r2SCAN ΔSCF on HSE06 geometries gives a Ge atom (bonded to 1 Si at 2.42 Å and 2 Ge at 2.48 to 2.53 Å; 2.0 Å from the defect's centre; 1.8 Å into the Si0.5Ge0.5 from the interface) at a Si vacancy (charge -2; 0.7 Å into the Si0.5Ge0.5 from the interface) in a stack of Si0.5Ge0.5 biaxially strained to match the underlying Si(001) substrate (remark: atoms' shifts narrowly missed their lab check; one small model of the interface; not converged with the cell's size) a core-level Ge 2p binding-energy shift (relative to the same atom without the defect) of -1.03 eV.
PBEsol ΔSCF on r2SCAN geometries predicts that the vacancy-Ga pair (V_O–Ga_Ge) in rutile GeO2 (charge -1, atom: Ge with 5 O at 1.91 to 1.95 Å, 1.8 Å from the defect) (remark: such values missed their lab check) has a core-level Ge 2p binding-energy shift (relative to the perfect crystal) of -0.99 eV.